Computed values

ordered Hf0.25Ti0.75N (space group Cmmm), rich: N by DFT-LDA -> surface energy of the most stable facet and termination in the N-rich limit 1.57 J/m^2, N-rich-limit work function ϕ of the energetically favoured termination of the easiest-to-form face 2.85 eV